Calculated properties

Q: What does CCSD(T)//PBE0-D3(BJ) give for the gas-phase reaction Ti(tBu)(OMe)3 → TiH(OMe)3 + Me2C=CH2 (remark: not checked against measurements)?
A: The enthalpy of activation, ΔH‡, at T = 298 K for one step is 156.4 kJ/mol.

Task: estimate the transition-state theory on rev-vdW-DF2//r2SCAN+rVV10 result for the reaction MoCl5 → MoCl5* (between the inhibitors) at a full inhibitor layer of bis(dimethylamino)dimethylsilane (bound by SiMe2(NMe2)2 + H* → SiC4H12N* + C2H7N; 1.8 per nm²) on amorphous Al2O3 with 7.2 OH per 100 Å² of surface (supercell area 1.11 nm², p_gas = 10 Pa) (remark: not checked against measurements; from a constrained structure, not a true saddle; one patch of a glass that a learned potential made; the slab has a lower form; the top may be a constrained point on the way into the layer; with estimated vibrations).
Answer: lg(k/s⁻¹) for the reaction starting from the adsorbed state, 400 °C 9.7

Task: estimate the r2SCAN+rVV10 result for one HF molecule in hydrogenated amorphous silicon carbonitride (SiCN:H) with 39% H (modelled as Si36N22C28H54) (at one cell's bottleneck, centred 2.38 Å from the nearest atom of the undisturbed glass, closest contact H to H 1.96 Å) (remark: not checked against measurements; the glass is a bond-switching model; for the intact gas, which may also react with the glass; the barrier is only a lower bound for its path; the top is approximate, as no saddle converged).
Answer: energy barrier for permeation from the gas phase to the highest saddle point on the most favourable path through the glass -0.28 eV, percolation barrier for diffusion through the glass, measured from the deepest site 0.54 eV and zero-point energy (ZPE) correction to the energy barrier for permeation 0.03 eV

Q: What does r²SCAN give for monoclinic (P21/c) ZrO2 with Gd on 6.25% of the cation sites and compensating vacancies on 1.56% of the O sites (clamped to the polar phase's (001) plane at -3% biaxial strain, in its own lowest orientation, one quasi-random Zr30Gd2O63 cell) (remark: not checked against measurements; the monoclinic phase is strongly distorted)?
A: The mean static relative permittivity at constant strain is 19.0, the out-of-plane static permittivity at fixed strain, long axis along the film normal and twofold axis in plane is 16.5, the orientationally averaged ε_∞ is 4.79, the smallest principal value of ε_r^S (static) is 16.2, the intermediate principal low-frequency dielectric constant at constant strain, ionic plus electronic is 19.7 and the largest principal static ε_r at constant strain is 21.1.

Q: What does B3LYP-D4/C-PCM give for the first intermediate in the aqueous cleavage of the Si-O bond of Si(OH)2-O in the ring Si(OH)2O(Si(OH)2O)3 (a cluster model of SiO2) by HF with H3O⁺ (3 further explicit waters, etchant at 1 mol/L, its parts already together, associative path; at this point: adduct)?
A: The Si–O distance to the leaving group is 1.648 Å, the new Si–F bond length is 1.725 Å and the angle θ between the newly formed bond and the bond to the leaving group (LG) is 93 °.

Task: estimate the rev-vdW-DF2 on r2SCAN+rVV10 geometries result for one Cu adatom on free-standing graphene with a V2(H)4 divacancy, i.e. one H bonded to each of the 4 rim atoms (remark: the same calculation in r2SCAN+rVV10 missed its lab check).
Answer: E_bind at the most favourable binding site, free-atom reference, positive when bound 0.77 eV, energy at the top of the pass-through barrier, relative to the atom far from the sheet 0.19 eV, relative energy of the deepest site (zero: adatom on pristine sheet) -0.38 eV and transition-state energy for passing through the sheet, relative to an adatom on the pristine sheet 0.58 eV

Q: What does HSE06-D3(BJ)//r2SCAN+rVV10 give for the reaction AsH3(g) → AsH2* + H* (dissociative adsorption) at the two atoms of one dimer (bare Ge and bare Ge) on clean (001) surface of silicon with 2×1 periodicity (surface supercell of 2.36 nm²) (remark: not checked against measurements; the adsorbed state is at another site)?
A: The pre-reaction adsorption energy, negative when bound is -1.17 eV.

Q: What does DD-r2SCAN + one-dimensional multiphonon theory with HSE06 coupling give for Sb replacing Ga in wurtzite GaN [P6_3mc, #186] (total spin moment of 0 μB in the +2 charge state and 1 μB in the +1 charge state) (remark: from an extrapolated curve; near or past the s-wave limit, so it only shows fast capture; such values missed their lab check badly, and real capture can be far faster)?
A: The direct non-radiative multiphonon capture cross-section for electrons at room temperature, defect initially in charge state +2 is 7.9e-12 cm².

Task: estimate the ωB97M-V//ωB97X-D3(BJ) result for the gas-phase dissociative ionization e⁻ + GeCl2I → GeCl2⁺ + I + 2 e⁻ (remark: not checked against measurements).
Answer: reaction threshold energy from thermochemistry at 0 K 10.78 eV

Task: estimate the LAK ΔSCF on r2SCAN geometries result for an O atom (neighbours Ga at 1.90 Å (which has 4 O), Zn at 2.14 Å (4 O), In at 2.18 Å (4 O), Zn at 2.22 Å (4 O); 2.51 Å from the defect) at an O vacancy (charge +2; the missing O was bonded to 1 Ga and 3 Zn; nearest metals Zn at 2.1 Å, Zn at 2.1 Å, Ga at 2.1 Å, Zn at 2.3 Å and Ga at 3.1 Å) in amorphous InGaZnO4 (remark: not checked against measurements; a learned potential made the glass; without the cell's charged background, about 0.2 eV higher per unit of positive charge).
Answer: XPS chemical shift ΔE_b of the O 1s level relative to its mean in the defect-free film 0.86 eV

Q: What does ωB97M-V/SMD//B3LYP-D4 with 12 explicit outer waters give for the solution-phase exchange [GeF4(OH)(H2O)]⁻ + HF ⇄ [GeF5(H2O)]⁻ + H2O (solvent: water) (remark: not checked against measurements, and ωB97M-V/SMD's mean absolute error on binding constants is 1.8 log units)?
A: The common logarithm of the reaction equilibrium constant at 25 °C is 4.0 and the standard Gibbs energy of reaction (Δ_rG°) at 25 °C is -22.9 kJ/mol.

Task: estimate the r²SCAN result for a-In-Ga-Zn-O (In:Ga:Zn = 2:3:1) containing an O_i defect (charge -2, as an oxide ion, with O bonded to Ga at 1.88 Å, Ga at 1.94 Å, Ga at 1.98 Å, In at 2.54 Å) (remark: a learned potential made the glass).
Answer: highest harmonic frequency from a partial Hessian of the defect atoms only 603 1/cm and net atomic charge of that O from Bader analysis -1.33 e